According to r2SCAN+rVV10, Mg3HgSe4 in Pmn21 has an energy spacing of the two uppermost valence bands of 0.00 eV.

According to r2SCAN+rVV10, tetragonal Bi₃SrO₄I₃ in I4mm, #107 has an energy spacing of the two uppermost valence bands of 0.39 eV.

According to r2SCAN+rVV10, triclinic C₁₁H₁₀BrN₃O in P-1, #2 has an energy spacing of the two uppermost valence bands of 0.02 eV.

At the r2SCAN+rVV10 level, monoclinic InSc₂Rb₃S₆ in C2/m, #12 shows an energy spacing of the two uppermost valence bands of 0.00 eV.